First-principles data

crystal  symmetry  case  observed  method  remark  result
chalcopyrite As₂CdSn  I4̄2d  -0.5% biaxial strain parallel to (100)  -  PET-OMat-S (machine-learned potential)  -  volume per atom 29.5 Å³/atom
NbMn4Cd  F-43m  -  -  MS-B86bl  -  density of electronic states g(E) within roughly 0.2 eV on either side of the Fermi level 0.840 states/eV per atom; near-EF spin polarization 39.82 %; largest local magnetic moment (spin contribution) 1.024 Bohr magnetons
MgBePH  P3m1  -  -  PBEsol  without LO-TO splitting  highest Γ-point phonon frequency 1497 cm-1
Si₁₁Sn  Pmm2  -  -  r²SCAN  -  volume per atom 21.1 Å³/atom
Au₂Ga₂Sn  P3̄m1  -  -  PET-OMat-S (machine-learned potential)  -  isotropic shear modulus μ (Hill approximation) 6.25 GPa; aggregate Young's modulus Y (VRH) 18.15 GPa; single-crystal elastic constant C11 76.64 GPa; single-crystal elastic constant C12 57.12 GPa; single-crystal elastic constant C13 56.16 GPa; single-crystal elastic constant C33 80.75 GPa
Ag₂Cu₅  I4/mmm  -  -  r²SCAN  -  density of electronic states g(E) within roughly 0.2 eV on either side of the Fermi level 0.283 states/eV per atom
Ge₃PtSr  I4mm  +3.6% [001] uniaxial strain, lateral dimensions fixed  unstrained Ge3PtSr (BaNiSn3 type, I4mm): band gap 0 eV (a metal, no gap)  r²SCAN+SOC  -  calculated band-gap energy 0.00 eV
AuCs₂P  Cmcm  -  -  LDA  -  volume per atom 31.2 Å³/atom
BaO₃Sm₂  P3̄m1  at the lattice parameters of BaLa₂O₃  -  r²SCAN  -  calculated band-gap energy 0.00 eV
HfSbTi  P4/nmm  -  -  r²SCAN+D3(BJ)-ATM  -  volume per atom 19.8 Å³/atom
InSbO2  P63/mmc  -  -  rev-vdW-DF2  -  E_form -1.33 eV/atom
BaMgSe₂  Cmcm  at the lattice parameters of BaMgS₂  -  r²SCAN  -  frequency of the lowest Γ-point optical mode (negative values denote imaginary frequencies) -44.54 cm-1
BaF₆MnZn  P312  -  -  MACE-MPA-0 (machine-learned potential)  -  volume per atom 17.0 Å³/atom
AlTi₂  P6₃/mmc  -  -  r²SCAN  -  volume per atom 16.4 Å³/atom
Ag₅Sn  C2  -  -  r²SCAN  without LO-TO splitting  highest Γ-point phonon frequency 157 cm-1
AuCd-type MoPt  -  -0.8% biaxial strain parallel to (010)  -  MEAM (force field)  -  total energy per atom referenced to zero strain 3.253 meV per atom; mean in-plane normal stress in the tension-positive convention -4.543 GPa
CGeSi₁₀  P3m1  -  -  LDA  without LO-TO splitting  highest Γ-point phonon frequency 743 cm-1
GaGeAs  R-3m  -  -  optPBE-vdW  -  volume per atom 24.3 Å³/atom
CaPdH6  R-3m  -  -  LDA (VWN)  -  effective mass of electrons 0.34 m_e
Ir₃V₂  I4/mmm  -  -  LDA  -  density of electronic states g(E) within roughly 0.2 eV on either side of the Fermi level 1.463 states/eV per atom
AgCu₇  Fm3̄m  -  -  PBEsol  without LO-TO splitting  highest Γ-point phonon frequency 270 cm-1
K₃PbSe₃  C2/m  -  -  PBEsol+D3(BJ)  doubtful: it includes the strain energy of another functional's geometry  E_form -0.83 eV/atom
AsBrSe  R3m  -  -  HSE06+D3(BJ)  -  calculated direct gap Eg,dir 1.673 eV; harmonic mean of the directional hole effective masses 0.608 m_e
ScZrTaO6  P42nm  +1.2% biaxial strain in the (001) plane  -  B1WC  -  calculated band-gap energy 4.69 eV